At the r²SCAN-L level, Ni3Ge (P63/mmc) shows a volume of 11.3 Å³/atom. At the DFT-PBEsol level, CaRh2Sn2 (Fmmm) shows a volume of 21.2 Å³/atom. At the HISS level, Ba3Y (Cmmm) shows a volume of 54.8 Å³/atom. According to DFT-PBEsol, GaAsS4 (I-4) has a volume of 23.2 Å³/atom.